Simulation summary

Within RPBE on rescaled rev-vdW-DF2 geometries, outward diffusion of F at the Si-terminated PtSi(011) surface (axes b < a < c, the most weakly bound atom of an adsorbed layer of 5.1 F atoms/nm² (4 per cell), with the others left on the surface, from its most stable site up to 2.37 Å deep to that on the surface) (remark: not checked against measurements; the saddle leads to a state with a displaced host atom) is found to have an overall barrier (without zero-point energy) of 1.22 eV.

Within binary-encounter-Bethe (BEB) theory on G0W0 levels//ωB97X-D3(BJ), gaseous SnF4(NH3) (name: amminetetrafluorotin) (remark: not checked against measurements) is found to have a total electron-impact ionization cross section at 200 eV of 9.50 Å², a total electron-impact ionization cross section at 500 eV of 6.14 Å² and a total electron-impact ionization cross section at 1000 eV of 3.87 Å².

Within rev-vdW-DF2, the loss of one F atom from adsorbed Hf(NH$_{2}$)F$_{2}$ to the Hf/N-terminated HfN(100) surface, leaving Hf(NH$_{2}$)F* and F* (remark: this method puts whole depositions too far uphill) is found to have a reaction energy (each species adsorbed separately) of 0.13 eV.

Within r²SCAN+rVV10, wurtzite ZnO with Al on 4.17% of the cation sites and compensating vacancies on 2.08% of the cation sites (stress-free, one quasi-random Zn45Al2O48 cell) (remark: not checked against measurements) is found to have a static permittivity perpendicular to c (at fixed strain) of 8.67 and a static permittivity along c (at fixed strain) of 9.42.

Within r²SCAN+rVV10, the band of the symmetric C-H stretch of CH2 bonded to C and Zn (one mode per cell) at the reacting site before the step ZnEt* → Zn* + Et* (earlier: ZnEt2 dissociates at its bond to Et) on bare Ir(111) (1.0 nm² cell) (remark: not checked against measurements; noisy force constants) is found to have an infrared intensity (per cell, field normal to the surface) of 1.8 km/mol.

Within HSE06 ΔSCF on r²SCAN geometries, a Ga atom (with a share of the trapped electrons; neighbours O at 1.89, 1.89 and 1.94 Å; nearest metal Ga at 2.39 Å; 2.52 Å from the defect) at an O vacancy (charge 0; the missing O was bonded to 3 Ga; nearest metals Ga at 1.6 Å, Ga at 2.5 Å, Zn at 2.6 Å, Ga at 2.6 Å and Ga at 3.3 Å) in amorphous In-Ga-Zn oxide (In:Ga:Zn = 1:3:2) (remark: not checked against measurements; a learned potential made the glass) is found to have a core-level Ga 2p binding-energy shift (relative to its element's mean in the defect-free film) of -0.11 eV.

Within PBE0-D3(BJ) on r²SCAN+rVV10 geometries, one Kr atom in Nb$_{2}$O$_{5}$ (amorphous) (diffusion bottleneck in a single cell, its center 1.54 Å from the closest atom of the guest-free glass, closest contact d(Kr–O) = 2.62 Å) (remark: not checked against measurements; a learned potential made the glass; bonds of the glass change; the gas only turns or shifts at the saddle) is found to have a barrier to permeation (highest point of the easiest path through the glass, relative to the free gas) of 3.08 eV and a barrier to diffusion (highest point of the easiest path through the glass, relative to the lowest site) of 3.15 eV.

Within ωB97M-V//ωB97X-D3(BJ), gaseous Se(NH2)(NEt2) (name: amido(diethylamido)selenium) (remark: the ion is at best metastable) is found to have a Se 4p share of the extra electron's orbital in the relaxed anion of 44 %, a N 2p share of the extra electron's orbital in the relaxed anion of 42 %, a H 1s share of the extra electron's orbital in the relaxed anion of 5 %, a Se 4s share of the extra electron's orbital in the relaxed anion of 4 %, a share of the extra electron's orbital in the relaxed anion that lies outside the free atoms' occupied shells of 4 % and a root-mean-square radius of the extra electron's orbital in the relaxed anion of 2.1 Å.